Simulation summary

r2SCAN gives Ga GB diffusion in fcc Al (along the Σ7 (321)[-111] symmetric tilt GB) (remark: this method missed its lab check) an energy of substitutional Ga above the most favourable Ga configuration there of 0.00 eV, an energy of the Ga–vacancy pair on the Al lattice sites above the Ga ground-state configuration there of 0.33 eV and a Ga interstitial(cy) energy relative to the Ga ground-state configuration there of 0.35 eV.